CsSnIO6 (P312, no. 149) by r2SCAN meta-GGA => bulk modulus 52 GPa
U5C2PS2 (R-3m, no. 166) by r2SCAN meta-GGA (remark: the magnetic order is undecided) => magnetic moment 1.13 μB/atom
BeSe (R3m, no. 160) by HSEsol => formation energy -0.96 eV/atom
KTaN2 (P212121, no. 19) by r²SCAN+rVV10 => formation energy -1.14 eV/atom